Computed values

PBEsol run on tetragonal MgCu2SiTe4 (I-42m, no. 121) finished: ΔEf = -0.23 eV per atom
r2SCAN run on scheelite lanthanum niobate finished: ΔEf = -3.49 eV per atom